First-principles data

We ran HSE06 on HSE06+D3(BJ) geometries on an added Cl atom (bonded to 3 Mo at 2.50 to 2.81 Å; 1.2 Å into the monolayer MoS2 from the interface) at Cl on S's site with added H (charge 0; spin moment 2 μB; 0.5 Å into the monolayer MoS2 from the interface) in a stack of a-HfO2/1L-MoS2 heterostructure (remark: one small model of the interface) and found that its intrinsic-atomic-orbital (IAO) charge of Cl (ground state) is -0.33 e. We ran HSE06 on an added Cl atom (bonded to 1 Si at 2.04 Å; 0.5 Å into the amorphous SiO2 from the interface) at a regular Si-Si bond with added Cl (charge 0; spin moment 1 μB; 1.0 Å into the Si from the interface) in a stack of Si(001)–SiO2 interface model 2 (remark: one small model of the interface; the named bond stays whole, and another breaks) and found that its intrinsic-atomic-orbital (IAO) charge of Cl (ground state) is -0.28 e.